Calculated properties

We ran HSE06 (relaxed in HSE06) on interstitial N2 in amorphous In-Zn-O (In:Zn = 1:5) (void-adjacent site, q = 0 geometry: N2 molecule, no metal bond on one N, d(N–Zn) = 2.21 Å for the other, EF = E_CBM, referenced to gas-phase N2) (remark: a learned potential made the glass; not checked against measurements; without dispersion; one site in one model) and found that its E_form, charge state 0 is 1.69 eV.